DFT results

Ti2NbNi (P4/mmm)
functional: DFT-r2SCAN
optical reflectivity R at 450 nm: 52 %
optical reflectivity R at 550 nm: 56 %
optical reflectivity R at 633 nm: 63 %
optical reflectivity R at 650 nm: 64 %